Computed values

Calculations on the Zr_{Al}-V_{N} complex in AlN (charge +1, spin 1/2, about Cs symmetry, nucleus: Al with 4 N at 1.87 to 1.89 Å, 3.18 Å from the atom with the most spin, mean of 2 alike) with PBEsol on HSE06 geometries (remark: the isotropic part lacks core polarization) yield an isotropic component of the aluminum-27 hyperfine interaction of 6.41 MHz and a b(²⁷Al) = (A∥ − A_iso)/2 of 0.68 MHz.